Calculations on Ta3Pt4 in I4/mmm with PBEsol yield an E_f of -0.7 eV/atom.